Calculated properties

Compound; Case; Theory; Remark; Reverse reaction barrier [eV]
silicon (100)-(2×1) with a single bromine on each dimer atom; etch step (*Si)2(*SiBr)SiBr + HBr(g) → (*Si)(*SiBr)SiBr2 + *SiH (HBr breaking the Si-Si back bond), 1.18 nm² cell; rev-vdW-DF2//r2SCAN+rVV10; "r2SCAN+rVV10 missed its lab check on barriers; a higher saddle may lie on the way; other bonds change too; the product probably lies well above its usual form"; 0.84